Computed values

## NiPdFe2 (I4/mmm), (100) facet, 5.4 Å film
r2SCAN meta-GGA results
surface energy: 2.2 J/m2

## AuRb2Cl (R-3m), (10-10) facet, 8.1 Å film
HSE06 hybrid DFT results
nearest-neighbor distance averaged over all atoms: 3.176 Å
separation of the film's two opposite outermost atomic planes: 9.672 Å
closest atom–atom distance: 2.873 Å

## ZrSn2S5Se (Cm), sheet, 1 layer
DFT-LDA results
E_vac − E_VBM: 6.3 eV

## Sc4PtCu2Al (R-3m)
PET-MAD-S 1.6 (machine-learned potential) results
remark: without LO-TO splitting
highest Γ-point phonon frequency: 299 1/cm